DFT results

CsMgSb (cesium magnesium antimonide) in P4/nmm / LDA (VWN) / directional harmonic mean hole mass ⟨1/mh*⟩⁻¹: 0.511 m_0
Zn3Mg2STe4 in R3m / r²SCAN / directional harmonic mean hole mass ⟨1/mh*⟩⁻¹: 0.352 m_0